At the LDA level, the (110) surface of RhPdZnAl (P4mm) (10.7 Å film) (remark: doubtful: it includes the strain energy of another functional's geometry) shows a surface energy σ of 1.85 J m⁻².
According to HSE06, the (112̄0) PtRb₄As₂ surface (R3̄m, no. 166) (5.8 Å film) (remark: doubtful: it includes the strain energy of another functional's geometry) has a surface energy σ of 0.19 J m⁻².
According to r2SCAN, the (001) surface of Mg2Au9 (C2/m) (18.7 Å film) has a surface energy σ of 1.12 J m⁻².
At the PBEsol level, the (110) ULi₄O₅ surface (I4/m, no. 87) (18.9 Å film) shows a surface energy σ of 0.53 J m⁻².
At the HSE06 level, the (110) surface of Pb2SeTe (P2/m) (3.8 Å film) shows a surface energy σ of 0.42 J m⁻².
According to AM05, the (112̄0) Cu₂YLaSi₂ surface (P3̄m1, no. 164) (4.1 Å film) (remark: doubtful: it includes the strain energy of another functional's geometry) has a surface energy σ of 1.53 J m⁻².
According to r²SCAN+SOC, the (112̄0) AlZnPdBa surface (R3m, no. 160) (10.9 Å film) has a surface energy σ of 0.83 J m⁻².
At the PBEsol level, the (110) surface of Sr2InSn (Fm-3m) (11.3 Å film) shows a surface energy σ of 0.54 J m⁻².